DFT results

the reaction Ni(acac)2(g) + SiH3CH3(g) → NiSi(s) + 2 Hacac(g) + 1/5 CH2CCHCCH(g) + 8/5 H2(g), Hacac: acetylacetone (enol), acac: acetylacetonate; rev-vdW-DF2 (remark: this method missed its lab check, putting depositions too far uphill); ΔEel for the reaction: -0.13 eV; Gibbs free energy change at 200 °C for gaseous reactants and products each at 1 bar: -1.47 eV; Gibbs free energy change at 300 °C for gaseous reactants and products each at 1 bar: -1.72 eV; Gibbs free energy change at 400 °C for gaseous reactants and products each at 1 bar: -1.96 eV